{"formula": "Ir3La2RhSi4", "sg": "P-4m2", "xc": "r²SCAN", "bulk modulus [GPa]": 170}
{"formula": "CaBe2Ge2-type Ir2Si2Y", "xc": "r²SCAN", "bulk modulus [GPa]": 194}